First-principles data

* amorphous InGaZnO4 of low density (5.53 g/cm³), O atom (bonded to 2 In and 1 Ga; 3.81 Å from the defect) at an O vacancy (charge 0; the missing O was bonded to 2 In and 1 Ga; nearest metals Ga at 1.8 Å, In at 1.8 Å, In at 2.7 Å, Ga at 2.9 Å and Zn at 3.3 Å): r2SCAN meta-GGA (remark: not checked against measurements; a learned potential made the glass; with the core hole its sign may differ) initial-state ΔBE(O 1s) vs. the O mean in the defect-free film -0.61 eV, initial-state contribution to the O 1s binding energy shift, referenced to the same atom with no defect present -0.10 eV